Computed values

bismuth orthoborate (BiBO3) [#14] by r2SCAN => binding energy of a hydrogen-like acceptor 108.1 meV, orbital radius of a hydrogen-like acceptor 4.4 Å, static permittivity that screens a point charge 16.7
scandium indium sulfide (ScInS3) [#36] by r2SCAN => binding energy of a hydrogen-like acceptor 179.6 meV, static permittivity that screens a point charge 11.4
SbSiTe3 [#148] by r2SCAN+rVV10 => binding energy of a hydrogen-like acceptor 15.6 meV, orbital radius of a hydrogen-like acceptor 14.5 Å, binding energy of a hydrogen-like donor 2.8 meV, orbital radius of a hydrogen-like donor 90.4 Å, static permittivity that screens a point charge 29.4
bismuth indium sulfide (BiInS3) [#11] by r2SCAN+rVV10 => binding energy of a hydrogen-like acceptor 14.7 meV, orbital radius of a hydrogen-like acceptor 15.2 Å, binding energy of a hydrogen-like donor 5.3 meV, orbital radius of a hydrogen-like donor 42.7 Å, static permittivity that screens a point charge 32.1
GeSeS [#14] by r2SCAN+rVV10 => binding energy of a hydrogen-like acceptor 245.9 meV, orbital radius of a hydrogen-like acceptor 4.0 Å, binding energy of a hydrogen-like donor 178.4 meV, orbital radius of a hydrogen-like donor 5.6 Å, static permittivity that screens a point charge 7.3
ordered Sn0.5Ge0.5S2 [#82] by r2SCAN+rVV10 => binding energy of a hydrogen-like acceptor 162.6 meV, orbital radius of a hydrogen-like acceptor 5.2 Å, binding energy of a hydrogen-like donor 78.3 meV, orbital radius of a hydrogen-like donor 10.8 Å, static permittivity that screens a point charge 8.7